Compound; Space group; Functional; Remark; 11 component of the elastic stiffness tensor in Voigt notation [GPa]; 12 component of the elastic stiffness tensor in Voigt notation [GPa]; 13 component of the elastic stiffness tensor in Voigt notation [GPa]; 33 component of the elastic stiffness tensor in Voigt notation [GPa]; 44 component of the elastic stiffness tensor in Voigt notation [GPa]; 66 component of the elastic stiffness tensor in Voigt notation [GPa]
tetragonal LuPt2Si2 (lutetium platinum silicide); I4/mmm; r²SCAN; elastically unstable; 206; 92.3; 160; 273; 64.9; -27.3